Calculated properties

Q: What does r2SCAN+rVV10 give for ZrCeSb (P4/nmm)?
A: The crystal density is 7.13 g/cm³, the E_hull (compound itself excluded from the hull) is 20 meV atom⁻¹, the cohesive energy is 5.27 eV per atom and the N(E_F) is 0.60 per eV per atom.

Task: estimate the HSE06+D3 result for TlCuI2 (I-4m2).
Answer: enthalpy of formation -0.45 eV per atom

Task: estimate the DFT (r2SCAN) result for SnOs2Nd2C (Immm).
Answer: crystal density 10.23 g/cm³ and N(E_F) 0.228 per eV per atom

Task: estimate the DFT (r2SCAN) result for VKTeO5 (P21/c) (spin-unpolarized).
Answer: enthalpy of formation -1.97 eV per atom

Task: estimate the DFT (r2SCAN) result for a hydrogen interstitial in Al4AcLa (P6/mmm).
Answer: binding energy of a single interstitial H atom 0.59 eV, ΔV on adding one H atom -2.7 Å3 and M_tot(host cell + one H atom) − M_tot(host cell) 0.00 μB

Q: What does DFT (PBE) give for the (0001) surface of NbS2 (P63/mmc)?
A: The E_vac − E_F is 6.08 eV.

Q: What does our DFT code (r2SCAN) give for cubic GaN:Mg (N_Mg = 10^16 cm⁻³, T_growth = 850 °C, anion share = 0.8)?
A: The E_F (T = 300 K) is 0.239 eV and the acceptor ionization energy E_A is 0.127 eV.

Q: What does DFT (r2SCAN) give for Ac4Ra3O9 (R3)?
A: The net magnetization is 0.00 μB per atom.

Q: What does r2SCAN+rVV10 give for a (311) slab of rock salt tantalum mononitride (remark: perhaps lowered by a distortion)?
A: The E_surf is 1.60 J/m².

Q: What does HSE (33% exact exchange) with charged-cell correction give for SnO containing 10^17 Na atoms/cm³, grown at 450 °C and anion richness 0 (0 = anion-poor, 1 = anion-rich)?
A: The acceptor ionization energy E_A is 0.0606 eV.

Q: What does DFT (r2SCAN) give for rhombohedral gadolinium oxyfluoride?
A: The crystal density is 7.70 g/cm³, the E_hull (compound itself excluded from the hull) is -43 meV atom⁻¹ and the cohesive energy is 6.69 eV per atom.
Experimentally, GdOF (phase not stated) has a density of 7.67 g/cm³.

Task: estimate the spin-polarised PBE result for the Fe Σ3(111) grain boundary co-doped with C and W.
Answer: ΔE_seg -0.743 eV per solute, solute embrittlement potency (EP) -0.491 eV per solute, segregation energy of the least strongly bound solute atom -0.418 eV and grain boundary expansion 0.881 angstrom

Q: What does r2SCAN+rVV10 give for AuPb3S4 (I4/mmm)?
A: The net magnetization is 0.00 μB per atom.

Q: What does r2SCAN+U give for VMgO3 (Cmcm)?
A: The crystal density is 2.95 g/cm³ and the E_hull (compound itself excluded from the hull) is -1 meV atom⁻¹.

Q: What does DFT (r2SCAN) give for Cu2SiTe3 (Cc)?
A: The average volume per atom is 26.0 Å^3/atom.

Q: What does the study of doping limits (r2SCAN+rVV10, against HSE06's band edges) give for luzonite Ga0.75Al0.25As?
A: The p-type pinning level E_pin − E_VBM is -0.62 eV and the n-type Fermi-level limit below E_C is -0.16 eV.

Q: What does r2SCAN+D4 give for mercury(II) molybdate (C2/c)?
A: The net magnetization is 0.00 μB per atom.

Q: What does DFT (r2SCAN) give for CeCa2O4 (Pbam)?
A: The enthalpy of formation is -3.39 eV per atom.

Q: What does our DFT code (LDA, rigid bands) give for H|Ge1Si2|CH3 at +1% strain with 11.5×10¹² electrons per cm²?
A: The band gap change due to the Stark effect is 68 meV, the V_gate is 1.38 V and the capacitance equivalent thickness is 1.71 nm.

Task: estimate the HSE06 defect energies in mass-action equilibrium result for a crystal of CuGaO2 grown at anion share 0.5, copper share 1 and a temperature of 800 °C, with magnesium doping of 10^19.5 per cm³.
Answer: log10 of the compensating charge density in e/cm³ 12.11

Task: estimate the VASP (PBEsol with hybrid band edges) result for ZnTe containing 10^19.8 P atoms/cm³, grown at 1000 °C and anion richness 0.6 (0 = anion-poor, 1 = anion-rich).
Answer: log₁₀ of the free-hole density n_h in cm⁻³ 19.79, acceptor ionization energy E_A 0.0447 eV, log10 of the compensating charge density in e/cm³ 18 and supersaturation Δμ 0.378 eV

Task: estimate the the learned potential PET-MAD (on structures that it relaxed and DFT didn't) result for La2Pt2O7 (Fd-3m) (ion: Cu, by: interstitial).
Answer: Cu interstitial migration barrier (MLIP) 1.75 eV and ML-potential 3D percolation barrier for interstitial Cu migration 1.75 eV

Q: What does DFT (r2SCAN) give for MgTh (Pm-3m)?
A: The crystal density is 7.46 g/cm³, the cohesive energy is 3.73 eV per atom and the N(E_F) is 0.706 per eV per atom.

Task: estimate the r2SCAN, with faces that PET-OMat relaxed and DFT didn't result for Ga3Pt2 (P-3m1).
Answer: formation energy ΔE_f of a 5 nm nanocrystal, based on slabs optimized with a machine-learning force field alone -0.537 eV per atom